Computed values

compound	symmetry	system	method	remark	result
CaPd3O4	Pm-3n	r2SCAN structure	LAK	it has a gap, or nearly one, in some functional, so may be no metal	Sharvin conductance per unit area through the (001) plane 0.0547 ×10¹⁵ S/m²; Sharvin conductance per unit area through the (110) plane 0.0566 ×10¹⁵ S/m²; Sharvin conductance per unit area through the (111) plane 0.0567 ×10¹⁵ S/m²
La₂PI₂	P-3m1	DFT-r2SCAN optimised crystal structure	PBEsol	without dispersion, so weakly bound layers or chains may lie too far apart	Sharvin conductance per unit area through the (0001) plane 0.0296 ×10¹⁵ S/m²; Sharvin conductance per unit area through the (10-10) plane 0.249 ×10¹⁵ S/m²; Sharvin conductance per unit area through the (11-20) plane 0.252 ×10¹⁵ S/m²; Sharvin conductance per unit area through the (10-11) plane 0.236 ×10¹⁵ S/m²
LiPdIn2	Fm-3m	r2SCAN structure	r2SCAN with spin–orbit coupling	-	Sharvin conductance per unit area through the (001) plane 0.594 ×10¹⁵ S/m²; Sharvin conductance per unit area through the (110) plane 0.604 ×10¹⁵ S/m²; Sharvin conductance per unit area through the (111) plane 0.631 ×10¹⁵ S/m²
BiPd	Cmc2₁	r²SCAN meta-GGA geometry, axes labelled c, a, b from longest to shortest	LAK	-	Sharvin conductance per unit area through the (001) plane 0.483 ×10¹⁵ S/m²; Sharvin conductance per unit area through the (100) plane 0.503 ×10¹⁵ S/m²; Sharvin conductance per unit area through the (010) plane 0.497 ×10¹⁵ S/m²; Sharvin conductance per unit area through the (110) plane 0.530 ×10¹⁵ S/m²; Sharvin conductance per unit area through the (101) plane 0.495 ×10¹⁵ S/m²; Sharvin conductance per unit area through the (011) plane 0.510 ×10¹⁵ S/m²
Pd₂BaAs₂	P4/mmm	DFT-r2SCAN optimised crystal structure	HSE06	-	Sharvin conductance per unit area through the (001) plane 0.267 ×10¹⁵ S/m²; Sharvin conductance per unit area through the (100) plane 0.312 ×10¹⁵ S/m²; Sharvin conductance per unit area through the (110) plane 0.387 ×10¹⁵ S/m²; Sharvin conductance per unit area through the (101) plane 0.325 ×10¹⁵ S/m²; Sharvin conductance per unit area through the (111) plane 0.363 ×10¹⁵ S/m²
W2CoB2	Immm	-	HSE06	not checked against measurements; this method has a lower state, which isn't used	Sharvin conductance per unit area through the (001) plane 0.560 ×10¹⁵ S/m²; Sharvin conductance per unit area through the (100) plane 0.695 ×10¹⁵ S/m²; Sharvin conductance per unit area through the (010) plane 0.900 ×10¹⁵ S/m²; Sharvin conductance per unit area through the (110) plane 0.749 ×10¹⁵ S/m²; Sharvin conductance per unit area through the (101) plane 0.674 ×10¹⁵ S/m²; Sharvin conductance per unit area through the (011) plane 0.819 ×10¹⁵ S/m²
Be₁₂Co	I4/mmm	DFT-r2SCAN optimised crystal structure	HSE06	-	Sharvin conductance per unit area through the (001) plane 0.355 ×10¹⁵ S/m²; Sharvin conductance per unit area through the (100) plane 0.356 ×10¹⁵ S/m²; Sharvin conductance per unit area through the (110) plane 0.344 ×10¹⁵ S/m²; Sharvin conductance per unit area through the (101) plane 0.370 ×10¹⁵ S/m²; Sharvin conductance per unit area through the (111) plane 0.374 ×10¹⁵ S/m²
AlB2-type ScB₂	-	-	HSE06	not checked against measurements	Sharvin conductance per unit area through the (0001) plane 0.618 ×10¹⁵ S/m²; Sharvin conductance per unit area through the (10-10) plane 0.672 ×10¹⁵ S/m²; Sharvin conductance per unit area through the (11-20) plane 0.667 ×10¹⁵ S/m²; Sharvin conductance per unit area through the (10-11) plane 0.652 ×10¹⁵ S/m²; direction-averaged specific Sharvin conductance 0.654 ×10¹⁵ S/m²
B2 PdSc	-	DFT-r2SCAN optimised crystal structure	HSE06	-	Sharvin conductance per unit area through the (001) plane 0.844 ×10¹⁵ S/m²; Sharvin conductance per unit area through the (110) plane 0.965 ×10¹⁵ S/m²; Sharvin conductance per unit area through the (111) plane 1.02 ×10¹⁵ S/m²
CaCu5-type SrCu5	P6/mmm	r2SCAN structure	PBEsol	-	Sharvin conductance per unit area through the (0001) plane 0.843 ×10¹⁵ S/m²; Sharvin conductance per unit area through the (10-10) plane 0.582 ×10¹⁵ S/m²; Sharvin conductance per unit area through the (11-20) plane 0.608 ×10¹⁵ S/m²; Sharvin conductance per unit area through the (10-11) plane 0.802 ×10¹⁵ S/m²
Ru₃LaSi₂	P6/mmm	DFT-r2SCAN optimised crystal structure	r2SCAN with spin–orbit coupling	-	Sharvin conductance per unit area through the (0001) plane 0.286 ×10¹⁵ S/m²; Sharvin conductance per unit area through the (10-10) plane 0.158 ×10¹⁵ S/m²; Sharvin conductance per unit area through the (11-20) plane 0.156 ×10¹⁵ S/m²; Sharvin conductance per unit area through the (10-11) plane 0.272 ×10¹⁵ S/m²
Pd₂Y₃Si₃	Cmcm	crystal structure from r²SCAN, cell edges a, b, c in order of increasing length	LAK	-	Sharvin conductance per unit area through the (111) plane 0.260 ×10¹⁵ S/m²
SnNi₂Y₂	Immm	crystal structure from r²SCAN, cell edges a, b, c in order of increasing length	r²SCAN	-	Sharvin conductance per unit area through the (001) plane 0.495 ×10¹⁵ S/m²; Sharvin conductance per unit area through the (100) plane 0.517 ×10¹⁵ S/m²; Sharvin conductance per unit area through the (010) plane 0.401 ×10¹⁵ S/m²; Sharvin conductance per unit area through the (110) plane 0.484 ×10¹⁵ S/m²; Sharvin conductance per unit area through the (101) plane 0.521 ×10¹⁵ S/m²; Sharvin conductance per unit area through the (011) plane 0.434 ×10¹⁵ S/m²
Rh₇La₂	R-3m	DFT-r2SCAN optimised crystal structure	PBEsol	-	Sharvin conductance per unit area through the (0001) plane 0.381 ×10¹⁵ S/m²; Sharvin conductance per unit area through the (10-10) plane 0.600 ×10¹⁵ S/m²; Sharvin conductance per unit area through the (11-20) plane 0.615 ×10¹⁵ S/m²; Sharvin conductance per unit area through the (10-11) plane 0.598 ×10¹⁵ S/m²
Rb4Au7Sn2	R-3m	r2SCAN structure	PBEsol	-	Sharvin conductance per unit area through the (0001) plane 0.201 ×10¹⁵ S/m²; Sharvin conductance per unit area through the (10-10) plane 0.153 ×10¹⁵ S/m²; Sharvin conductance per unit area through the (11-20) plane 0.151 ×10¹⁵ S/m²; Sharvin conductance per unit area through the (10-11) plane 0.156 ×10¹⁵ S/m²
tetragonal LaC₂	I4/mmm	DFT-r2SCAN optimised crystal structure	r2SCAN with spin–orbit coupling	-	Sharvin conductance per unit area through the (001) plane 0.696 ×10¹⁵ S/m²; Sharvin conductance per unit area through the (100) plane 0.551 ×10¹⁵ S/m²; Sharvin conductance per unit area through the (110) plane 0.515 ×10¹⁵ S/m²; Sharvin conductance per unit area through the (101) plane 0.593 ×10¹⁵ S/m²; Sharvin conductance per unit area through the (111) plane 0.548 ×10¹⁵ S/m²
TlPdLa	P-62m	DFT-r2SCAN optimised crystal structure	r2SCAN with spin–orbit coupling	-	Sharvin conductance per unit area through the (0001) plane 0.444 ×10¹⁵ S/m²; Sharvin conductance per unit area through the (10-10) plane 0.270 ×10¹⁵ S/m²; Sharvin conductance per unit area through the (11-20) plane 0.266 ×10¹⁵ S/m²; Sharvin conductance per unit area through the (10-11) plane 0.429 ×10¹⁵ S/m²
AlScGe	Cmcm	r²SCAN meta-GGA geometry, axes labelled b, c, a from longest to shortest	r2SCAN with spin–orbit coupling	-	Sharvin conductance per unit area through the (111) plane 0.421 ×10¹⁵ S/m²
PdAsS	P2₁3	DFT-r2SCAN optimised crystal structure	HSE06	-	Sharvin conductance per unit area through the (001) plane 0.303 ×10¹⁵ S/m²; Sharvin conductance per unit area through the (110) plane 0.313 ×10¹⁵ S/m²; Sharvin conductance per unit area through the (111) plane 0.325 ×10¹⁵ S/m²
MnP-type MoAs	Pnma	r2SCAN structure, axes b < a < c	r²SCAN	-	Sharvin conductance per unit area through the (111) plane 0.409 ×10¹⁵ S/m²
antiperovskite CdNi₃N	-	DFT-r2SCAN optimised crystal structure	LAK	-	Sharvin conductance per unit area through the (001) plane 0.564 ×10¹⁵ S/m²; Sharvin conductance per unit area through the (110) plane 0.566 ×10¹⁵ S/m²; Sharvin conductance per unit area through the (111) plane 0.563 ×10¹⁵ S/m²
Ni₅LaP₃	Cmcm	r²SCAN meta-GGA geometry, axes labelled b, c, a from longest to shortest	LAK	-	Sharvin conductance per unit area through the (001) plane 0.367 ×10¹⁵ S/m²; Sharvin conductance per unit area through the (100) plane 0.463 ×10¹⁵ S/m²; Sharvin conductance per unit area through the (010) plane 0.364 ×10¹⁵ S/m²; Sharvin conductance per unit area through the (110) plane 0.459 ×10¹⁵ S/m²; Sharvin conductance per unit area through the (101) plane 0.464 ×10¹⁵ S/m²; Sharvin conductance per unit area through the (011) plane 0.387 ×10¹⁵ S/m²
Ag₂SrSi₂	I4/mmm	-	HSE06	not checked against measurements	Sharvin conductance per unit area through the (001) plane 0.535 ×10¹⁵ S/m²; Sharvin conductance per unit area through the (100) plane 0.450 ×10¹⁵ S/m²; Sharvin conductance per unit area through the (110) plane 0.450 ×10¹⁵ S/m²; Sharvin conductance per unit area through the (101) plane 0.466 ×10¹⁵ S/m²; Sharvin conductance per unit area through the (111) plane 0.455 ×10¹⁵ S/m²; direction-averaged specific Sharvin conductance 0.483 ×10¹⁵ S/m²
hexagonal Pd₂As	-	DFT-r2SCAN optimised crystal structure	r²SCAN	-	Sharvin conductance per unit area through the (0001) plane 0.492 ×10¹⁵ S/m²; Sharvin conductance per unit area through the (10-10) plane 0.525 ×10¹⁵ S/m²; Sharvin conductance per unit area through the (11-20) plane 0.529 ×10¹⁵ S/m²; Sharvin conductance per unit area through the (10-11) plane 0.499 ×10¹⁵ S/m²